Simulation summary

pair of neutral Sr and Ru atoms in vacuum, lowest electronic state found, relative to the separated-atom limit
functional: scalar-relativistic MP2
remark: not checked against measurements; far from CCSD(T), as second order isn't enough
interaction energy (1.5 Å apart): 13.12 eV
interaction energy (1.6 Å apart): 6.230 eV
interaction energy (1.8 Å apart): -0.218 eV

pair of neutral Ar and Y atoms in vacuum, lowest electronic state found, relative to the separated-atom limit
functional: scalar-relativistic MP2
remark: not checked against measurements
interaction energy (0.35 Å apart): 3518.3 eV
interaction energy (0.4 Å apart): 2517.6 eV
interaction energy (0.45 Å apart): 1788.6 eV
interaction energy (0.5 Å apart): 1305.0 eV
interaction energy (0.6 Å apart): 756.8 eV
interaction energy (0.7 Å apart): 477.5 eV

an isolated pair of neutral C and Zr atoms, lowest electronic state found, relative to the separate atoms
functional: scalar-relativistic LDA
remark: not checked against measurements
interaction energy (0.125 Å apart): 11111.3 eV
interaction energy (0.15 Å apart): 8016.0 eV
interaction energy (0.2 Å apart): 4674.5 eV
interaction energy (0.25 Å apart): 3027.8 eV
interaction energy (0.3 Å apart): 2026.4 eV
interaction energy (0.35 Å apart): 1386.8 eV

pair of neutral Cd and Pt atoms in vacuum, lowest electronic state found, relative to the separated-atom limit
functional: scalar-relativistic r2SCAN
remark: not checked against measurements
interaction energy (0.9 Å apart): 463.8 eV
interaction energy (1 Å apart): 293.3 eV

pair of neutral Rh and Ag atoms in vacuum, lowest electronic state found, relative to the separated-atom limit
functional: scalar-relativistic r2SCAN
remark: not checked against measurements
interaction energy (2.4 Å apart): -1.712 eV

an isolated pair of neutral Nb and Lu atoms, lowest electronic state found, relative to the separate atoms
functional: scalar-relativistic PBE0
remark: not checked against measurements
interaction energy (0.8 Å apart): 578.2 eV
interaction energy (0.9 Å apart): 347.5 eV
interaction energy (1 Å apart): 210.5 eV
interaction energy (1.1 Å apart): 129.5 eV
interaction energy (1.2 Å apart): 80.94 eV
interaction energy (1.3 Å apart): 50.96 eV

pair of neutral Na and Sc atoms in vacuum, lowest electronic state found, relative to the separated-atom limit
functional: scalar-relativistic MP2
remark: not checked against measurements
interaction energy (0.125 Å apart): 11456.2 eV
interaction energy (0.15 Å apart): 8353.5 eV
interaction energy (0.2 Å apart): 4811.2 eV
interaction energy (0.25 Å apart): 3008.2 eV
interaction energy (0.3 Å apart): 2022.3 eV
interaction energy (0.35 Å apart): 1443.3 eV

pair of neutral K and Pd atoms in vacuum, lowest electronic state found, relative to the separated-atom limit
functional: scalar-relativistic r2SCAN
remark: not checked against measurements
interaction energy (0.25 Å apart): 9170.4 eV
interaction energy (0.3 Å apart): 6117.5 eV
interaction energy (0.35 Å apart): 4167.3 eV
interaction energy (0.4 Å apart): 2904.6 eV
interaction energy (0.45 Å apart): 2093.3 eV
interaction energy (0.5 Å apart): 1548.1 eV

pair of neutral P and Ta atoms in vacuum, lowest electronic state found, relative to the separated-atom limit
functional: scalar-relativistic ωB97M-V
remark: not checked against measurements; lacks spin-orbit coupling, which matters here
interaction energy (1.5 Å apart): 10.46 eV
interaction energy (1.6 Å apart): 4.553 eV
interaction energy (1.8 Å apart): -1.706 eV
interaction energy (2 Å apart): -3.745 eV

pair of neutral C and Re atoms in vacuum, lowest electronic state found, relative to the separated-atom limit
functional: scalar-relativistic CCSD(T)
remark: not checked against measurements; lacks spin-orbit coupling, which matters here
interaction energy (0.8 Å apart): 124.9 eV
interaction energy (0.9 Å apart): 71.16 eV
interaction energy (1 Å apart): 39.32 eV
interaction energy (1.1 Å apart): 20.33 eV
interaction energy (1.2 Å apart): 8.923 eV
interaction energy (1.3 Å apart): 2.067 eV

pair of neutral Mn and Hg atoms in vacuum, lowest electronic state found, relative to the separated-atom limit
functional: scalar-relativistic MP2
remark: not checked against measurements
interaction energy (1.2 Å apart): 76.29 eV
interaction energy (1.3 Å apart): 52.36 eV
interaction energy (1.4 Å apart): 36.29 eV
interaction energy (1.5 Å apart): 25.01 eV
interaction energy (1.6 Å apart): 17.18 eV
interaction energy (1.8 Å apart): 8.145 eV

pair of neutral B and Lu atoms in vacuum, lowest electronic state found, relative to the separated-atom limit
functional: scalar-relativistic r2SCAN
remark: not checked against measurements
interaction energy (0.45 Å apart): 761.1 eV
interaction energy (0.5 Å apart): 552.4 eV
interaction energy (0.6 Å apart): 309.3 eV
interaction energy (0.7 Å apart): 181.8 eV
interaction energy (0.8 Å apart): 108.1 eV
interaction energy (0.9 Å apart): 64.26 eV

pair of neutral S and Co atoms in vacuum, lowest electronic state found, relative to the separated-atom limit
functional: scalar-relativistic r2SCAN
remark: not checked against measurements
interaction energy (0.2 Å apart): 8243.2 eV
interaction energy (0.25 Å apart): 5185.9 eV
interaction energy (0.3 Å apart): 3389.0 eV
interaction energy (0.35 Å apart): 2291.7 eV
interaction energy (0.4 Å apart): 1590.6 eV
interaction energy (0.45 Å apart): 1135.4 eV

pair of neutral Ga and Cs atoms in vacuum, lowest electronic state found, relative to the separated-atom limit
functional: scalar-relativistic ωB97M-V
remark: not checked against measurements
interaction energy (2.2 Å apart): 2.412 eV
interaction energy (2.4 Å apart): 0.940 eV
interaction energy (2.6 Å apart): 0.147 eV
interaction energy (2.8 Å apart): -0.249 eV

pair of neutral Mo and Bi atoms in vacuum, lowest electronic state found, relative to the separated-atom limit
functional: scalar-relativistic MP2
remark: not checked against measurements
interaction energy (1.1 Å apart): 199.1 eV

pair of neutral C and Ga atoms in vacuum, lowest electronic state found, relative to the separated-atom limit
functional: scalar-relativistic Hartree-Fock
remark: not checked against measurements
interaction energy (0.125 Å apart): 8952.0 eV
interaction energy (0.15 Å apart): 6462.7 eV
interaction energy (0.2 Å apart): 3661.1 eV
interaction energy (0.25 Å apart): 2270.8 eV
interaction energy (0.3 Å apart): 1518.3 eV
interaction energy (0.35 Å apart): 1070.4 eV